First-principles data

According to DFT-HSE06, Fe3B [I-42m] (-2.4% biaxial strain in the (100) plane) (remark: doubtful) has an E(ε) − E(0) of 7.938 meV per atom and a mean in-plane stress (negative in compression) of -5.332 GPa.

According to r2SCAN+rVV10, ZnGeSe [P3m1] (on the lattice of HgGeSe) has an optical reflectivity at a wavelength of 589 nm of 53.40 %, a refractive index at 589 nm of 4.521, an absorption index k at 589 nm of 2.885, a refractive index at 193 nm of 0.664 and an absorption index k at 193 nm of 2.030.

At the MN15-L level, CoPd intermetallic [No. 166] (P = 6 GPa) shows a computed electronic band gap of 0.00 eV. Experimentally, Pd0.5Co0.5 (alloy) at ambient pressure has a band gap of 0 eV (metallic, no gap).

According to DFT (LDA), Ca3SeTe2 [No. 164] has a mh* (harmonic average over directions) of 0.338 m₀, an arithmetic mean of the Voigt and Reuss shear moduli of 31.84 GPa, an E_VRH of 78.27 GPa, a single-crystal elastic constant C11 of 87.75 GPa and a single-crystal elastic constant C12 of 24.57 GPa.

At the vdW-DF-cx level, LaAu3Al2 [P6/mmm] shows a formation energy of -0.59 eV per atom.

According to BLYP, RuCo4Ni3 intermetallic [No. 25] has a near-Fermi-level density of states (DOS, window half-width ≈ 0.2 eV) of 1.238 states/eV per atom, a spin polarisation in the vicinity of the Fermi level of -34.80 % and a largest single-site spin moment (m_max) of 1.677 μB.

At the DFT-PBEsol level, Eu2Zn2GeSn [P-6m2] shows a density ρ of 7.638 g/cc, an average distance from each atom to its closest neighbor of 2.789 Å, a unit-cell edge length a of 4.478 Å, a c-axis length of 7.839 Å and a ⟨dNN⟩ (Eu site, 12-fold coordination) of 3.245 Å.

At the PBEsol+D3 level, O2ClF [No. 9] shows a mh* (harmonic average over directions) of 3.209 m₀, an arithmetic mean of the Voigt and Reuss shear moduli of 7.87 GPa, an E_VRH of 20.19 GPa and a Poisson's ratio νH in the Hill approximation of 0.284.

At the r2SCAN+D3(BJ)-ATM level, C14H22CuN4 [No. 2] (P = 0.5 GPa) (remark: doubtful: the cell isn't fully relaxed) shows a mh* (harmonic average over directions) of 6.800 m₀ and a largest single-site spin moment (m_max) of 0.614 μB.

At the DFT-PBEsol level, Fe2Ru9Cu [P4/mmm] (+0.75% biaxial strain in the (001) plane) shows a near-Fermi-level density of states (DOS, window half-width ≈ 0.4 eV) of 1.178 states/eV per atom, a spin polarisation in the vicinity of the Fermi level of -4.32 %, a largest single-site spin moment (m_max) of 1.095 μB, an E(ε) − E(0) of 1.805 meV per atom and a mean in-plane stress (negative in compression) of 3.034 GPa.

According to HSE12s, the vanadium telluride VTe [No. 63] (biaxially strained by -1% in the (001) plane) has a net spin moment of 0.00 μB per atom.

At the r2SCAN+D3(BJ) level, MoWSSe3 [No. 6] ([010] axis strained uniaxially by +1.6%) shows a computed direct gap Eg,dir of 1.399 eV.

According to GFN1-xTB (tight binding), SnSi5C6 [No. 115] (remark: without LO-TO splitting) has a highest-frequency Γ mode without LO–TO splitting of 793 cm-1.

According to PET-MAD-S 1.6 (machine-learned potential), GaAl4N4As [No. 119] has a lowest zone-center optical phonon frequency (negative if imaginary) of 107.1 cm-1.

According to DFT-r2SCAN, V7Mo2 intermetallic [No. 12] (biaxially strained by +1.5% in the (100) plane) has a unit-cell edge length a of 9.406 Å, a unit cell dimension b of 3.074 Å, a c-axis length of 9.208 Å, a density ρ of 7.220 g/cc, an average distance from each atom to its closest neighbor of 2.602 Å and a minimum first-shell distance around Mo of 2.587 Å.

According to MACE-MPA-0 (machine-learned potential), HfSi2O6 [No. 5] has a cell volume per atom of 16.4 Å³/atom.

At the DFT-HSE06 level, CaEuMg4Cu4 intermetallic [No. 2] shows a cell volume per atom of 22.5 Å³/atom.

According to HISS, Rh2RuAl4 intermetallic [No. 160] (biaxially strained by +2% in the (0001) plane) (remark: doubtful: the average over energy may be far from the value at the Fermi level itself, and can even change the other way) has a near-Fermi-level density of states (DOS, window half-width ≈ 0.2 eV) of 0.474 states/eV per atom.

According to rev-vdW-DF2, O1-NiO2 [No. 164] ([11-20], [1-100] shear strain component = +2.25%) (remark: doubtful) has a CBM effective mass of 0.75 m₀.

According to WC, the lead zinc sulfide Pb3ZnS4 [No. 25] (remark: doubtful: it includes the strain energy of another functional's geometry) has a formation energy of -0.50 eV per atom.

At the PET-OMat-S (machine-learned potential) level, Y2HfCu6 intermetallic [No. 191] shows a single-crystal elastic constant C44 of 23.14 GPa, a Poisson's ratio νH in the Hill approximation of 0.388, a speed of sound (longitudinal, polycrystalline) of 3.836 km/s, a S-wave velocity of the polycrystalline material of 1.639 km/s and a Debye characteristic temperature from elastic data of 214.2 K.

At the MACE-MPA-0 (machine-learned potential) level, Sr2AuGa intermetallic [No. 38] (remark: doubtful: it relaxed to a cell whose proportions differ from the given one's by over 8%) shows a bulk modulus B0 of 28 GPa.

At the DFT-HSE06 level, BaFe2Ga5 intermetallic [No. 71] shows a computed electronic band gap of 0.00 eV.

At the r2SCAN+rVV10 level, the lithium tungsten sulfide Li2WS4 [No. 121] shows a unit-cell edge length a of 6.035 Å, a c-axis length of 9.255 Å, a density ρ of 3.211 g/cc and an average distance from each atom to its closest neighbor of 2.278 Å.